Computed values

PBEsol+DMFT predicts that Ni2Cu7Sn3 [P3m1] has a largest screened d-shell local moment in the paramagnetic phase of 0.045 Bohr magnetons, a maximum equal-time d-shell moment of 0.917 Bohr magnetons and a quasiparticle mass enhancement of 1.102.

PBEsol+DMFT predicts that WCoFe₆ [Fmmm] has a largest screened d-shell local moment in the paramagnetic phase of 0.667 Bohr magnetons, a maximum equal-time d-shell moment of 1.942 Bohr magnetons and a quasiparticle mass enhancement of 1.828.

PBEsol+DMFT gives CaMnCl₄ [P2/m] a largest screened d-shell local moment in the paramagnetic phase of 4.877 Bohr magnetons and a maximum equal-time d-shell moment of 4.889 Bohr magnetons.

PBEsol+DMFT predicts that MnCo₂Mg₃ [P4/mmm] has a largest screened d-shell local moment in the paramagnetic phase of 3.567 Bohr magnetons and a maximum equal-time d-shell moment of 3.662 Bohr magnetons.

PBEsol+DMFT gives Ti₆O [P3̄1c] a largest screened d-shell local moment in the paramagnetic phase of 0.087 Bohr magnetons, a maximum equal-time d-shell moment of 1.650 Bohr magnetons and a quasiparticle mass enhancement of 1.242.

PBEsol+DMFT gives TiPt7 [P-6m2] a largest screened d-shell local moment in the paramagnetic phase of 0.086 Bohr magnetons, a maximum equal-time d-shell moment of 1.555 Bohr magnetons and a quasiparticle mass enhancement of 1.009.

PBEsol+DMFT gives SrCoCuZn [R3m] a largest screened d-shell local moment in the paramagnetic phase of 0.588 Bohr magnetons, a maximum equal-time d-shell moment of 1.414 Bohr magnetons and a quasiparticle mass enhancement of 1.761.

PBEsol+DMFT predicts that Co4NiVS8 [R3m] (+3% biaxial strain in the (0001) plane) has a largest screened d-shell local moment in the paramagnetic phase of 1.669 Bohr magnetons and a maximum equal-time d-shell moment of 1.972 Bohr magnetons.

PBEsol+DMFT predicts that Fe₂CoAl₂Ga₂ [Fmmm] (biaxially strained by -4.5% in the (001) plane) has a largest screened d-shell local moment in the paramagnetic phase of 0.227 Bohr magnetons, a maximum equal-time d-shell moment of 1.637 Bohr magnetons and a quasiparticle mass enhancement of 1.356.

PBEsol+DMFT gives Ta₃Mo₄ [R3m] a largest screened d-shell local moment in the paramagnetic phase of 0.060 Bohr magnetons, a maximum equal-time d-shell moment of 1.765 Bohr magnetons and a quasiparticle mass enhancement of 1.049.

PBEsol+DMFT predicts that MnRu₂Ga [R3̄m] (biaxially strained by -0.75% in the (101̄0) plane) has a largest screened d-shell local moment in the paramagnetic phase of 2.817 Bohr magnetons and a maximum equal-time d-shell moment of 3.148 Bohr magnetons.

PBEsol+DMFT predicts that YRu₃Ni₂ [P6/mmm] has a largest screened d-shell local moment in the paramagnetic phase of 0.182 Bohr magnetons, a maximum equal-time d-shell moment of 1.565 Bohr magnetons and a quasiparticle mass enhancement of 1.320.